First-principles data

At the optB88-vdW level, Al4 Rh3 Ru1 (No. 47) shows a DOS within ~0.2 eV of E$_F$ of 0.185 states/eV per atom. At the r2SCAN level, Co1 Hf1 P2 Ru1 (No. 119) shows a formation enthalpy of -0.79 eV atom⁻¹.